Computed values

a random zinc-blende Cd0.25Zn0.75Te alloy by r2SCAN -> average Bader charge of Cd 0.60 e, average Bader charge of Zn 0.61 e, average Bader charge of Te -0.61 e
random zinc-blende CdTe0.667Se0.333 alloy by r2SCAN -> average Bader charge of Cd 0.69 e, average Bader charge of Te -0.62 e, average Bader charge of Se -0.82 e
Cd-doped Pbcn Hf₀.₅Zr₀.₅O₂ (3.12 cat.% Cd) with compensating O vacancies on 1.56% of O sites, stress-free, one quasi-random Zr16Hf15CdO63 cell by r²SCAN+rVV10 -> average Bader charge of Cd 1.33 e, average Bader charge of Hf 2.73 e, average Bader charge of Zr 2.70 e, average Bader charge of O -1.36 e
a random zinc-blende Cd0.917Zn0.083Te alloy by r2SCAN -> average Bader charge of Cd 0.62 e, average Bader charge of Zn 0.63 e, average Bader charge of Te -0.62 e